Calculated properties

Compound	Space group	Case	Method	Remark	Result
β-Si3N4	P63/m	C on Si's site next to a vacancy of N, on the N site with 3 Si neighbours at a mean 1.74 Å, net spin 0 μB at charge -1 and 1 μB at charge -2, in a metastable form at charge -1	HISS	such values missed their lab check	vertical emission energy if radiative (electron capture at charge -1) 1.37 eV; vertical photoionization energy (electron release from charge -2) 3.31 eV; vertical emission energy if radiative (hole capture at charge -2) 3.32 eV; vertical photoionization energy (hole release from charge -1) 5.25 eV
CH₃CH(CH₃)OH(ad) → CH₃CH(CH₂)OH(ad) + H(ad) on Cp/Rh(111) (Cp precoverage 1.9 × 10¹⁴ cm⁻²)	-	slab area 1.57 × 10⁻¹⁴ cm² per cell	harmonic transition-state theory on optB88-vdW//rev-vdW-DF2	the same calculation in rev-vdW-DF2 missed its lab check on clean surfaces' barriers; any barrier to entering the layer is left out; may be too fast, as any rise to the separated fragments isn't counted	log10 of the reaction probability per collision from the gas (300 °C, if the layer doesn't block it) -3.4
fluorinated bixbyite Y2O3(111), with 3.1 bridging F per nm²	-	C atom (in C5H7O2; bonded to 3 H and C; one of 2 alike) of reacted acetylacetone (enol) (split into C5H7O2 (on Y) and H (on O)), coverage 0.52 per nm²	PBEsol ΔSCF on r²SCAN+rVV10 geometries	its lab check passed, but had no case like this; other products may be lower	core-level C 1s binding energy (from the vacuum level of the adsorbate-free surface, calibrated to one measured line) 290.01 eV
one H guest atom on free-standing monolayer 1H-WS₂ with a top-and-bottom pair of V_S (closest possible)	-	at the TS for diffusion through the layer	rev-vdW-DF2 on r²SCAN+rVV10 geometries	-	net spin moment 1 μB
theta-Al₂O₃	-	Hᵢ–V_Al center, charge +1, spin 3/2, on the Al site with 4 O at a mean 1.77 Å, about Cs symmetry, nucleus: Al with 6 O at 1.84 to 1.96 Å, part of the defect, 3.49 Å from the atom with the most spin	DD-PBE0 on HSE06 geometries	-	quadrupole coupling eQVzz/h of ²⁷Al -6.98 MHz; net spin on the atom (in its Voronoi cell) -0.023 electrons
Ti₂AlN	P6₃/mmc, no. 194	Oᵢ migration, highest saddle point for diffusion in the (001) plane, O coordinated by 2 Al and 1 Ti	r²SCAN	-	vibrational energy ħω of O in the fixed host (lower of two modes across the path) 57 meV; vibrational energy ħω of O in the fixed host (higher of two modes across the path) 65 meV
α-quartz SiO₂	-	P_Si–P_Si center, total spin moment of 0 μB in the +2 charge state and 1 μB in the +1 charge state	HISS	one charge is never the lowest (negative U); the pair isn't bound at some charges	mass-weighted displacement ΔQ between the charge states (+2/+1) 5.52 amu^½ Å; largest displacement of an atom between the charge states (+2/+1) 0.62 Å
Al_Si near the Si₃N₄/Al₀.₂₅Ga₀.₇₅N polar-face interfaces	-	1.7 Å deep in a-Si₃N₄ beyond interface no. 1 (metal-polar Al₀.₂₅Ga₀.₇₅N(0001)), site bound to 4 N	TASK	one site in one model; involves a charge at which the stack's own anions bond to each other; the same calculation in HSE06 missed its lab check	effective correlation energy U (charge 0) 0.80 eV
α-AlF3(11-20)	-	reaction Al* + 3 F* + 2 pyridine(g) → Al vacancy + AlF3(py)2(g) (py = pyridine) at a top Al atom (originally bonded to 5 F), 1.39 nm² cell	rev-vdW-DF2//r²SCAN+rVV10	not checked against measurements	overall reaction energy per atom removed 0.92 eV
Si₀.₅Ge₀.₅(100) with the buckled-dimer p(2×2) reconstruction, originally bare, with an adsorbed H density of 13.1 atoms nm⁻²	-	reaction 1/2 H2(g) → H(surface), periodic surface cell, 1.23 nm² in area	r²SCAN+rVV10	this method missed its lab check on metals; a rebuilt layer, which a real surface needn't reach; one random arrangement of the alloy	mean reaction energy (from zero up to this coverage) -0.44 eV; mean reaction energy (from 9.8 per nm² up to this coverage) 0.03 eV
gaseous SiH3(OH)	-	name: silanol	binary-encounter-Bethe (BEB) theory on G0W0 levels//ωB97X-D3(BJ)	not checked against measurements	total electron-impact ionization cross section at 12 eV 0.0157 Å²; total electron-impact ionization cross section at 15 eV 0.580 Å²; total electron-impact ionization cross section at 20 eV 1.96 Å²; total electron-impact ionization cross section at 30 eV 4.04 Å²; total electron-impact ionization cross section at 50 eV 5.72 Å²; total electron-impact ionization cross section at 70 eV 6.09 Å²
second saddle point on the aqueous OH⁻ cleavage path of the Si-Si bond of SiH₂(SiH₃)-SiH₃ (cluster model of silicon)	-	6 further explicit waters, etchant at 1 mol/L, associative path; at this point: Si-Si breaks	ωB97M-V/SMD//B3LYP-D4	-	Si-Si Wiberg bond order (bond to the leaving group) 0.40; intrinsic atomic orbital charge on the central Si 0.70 e; intrinsic atomic orbital charge on the leaving Si -0.11 e